Computed values

Ba4Ag3In (Pmm2, no. 25) was studied in r²SCAN, where its formation energy equals -0.32 eV per atom.
Within r²SCAN+rVV10, BaLa2PdO5 (P4/mbm, no. 127) is found to have a formation energy of -2.96 eV per atom.
Within r²SCAN, Y2NS (R-3m, no. 166) is found to have a formation energy of -2.10 eV per atom.
Within r²SCANh, Zn2SnS4 (I-4) is found to have a formation energy of -0.76 eV per atom.
Within r²SCAN, strontium zinc oxysulfide (P63mc, no. 186) is found to have a formation energy of -2.05 eV per atom.
Within r²SCAN+rVV10, Nd2Ni2In (P4/mbm) is found to have a formation energy of -0.44 eV per atom.
Within r²SCAN, NaZr3Te6 (P-3m1, no. 164) is found to have a formation energy of -1.09 eV per atom.
Li7NbO6 (R3, no. 146) was studied in r²SCAN, where its formation energy equals -2.32 eV per atom.